DFT results

Task: estimate the r2SCAN+U result for MgTi<sub>2</sub>O<sub>4</sub> (I4<sub>1</sub>/a).
Answer: splitting between the top valence band and the next same-spin band 0.00 eV